Computed values

[PET-OMat-S (machine-learned potential)] Fe3CoPt2 [P2/m], -1.2% biaxial strain in the (010) plane: volume = 13.0 Å3/atom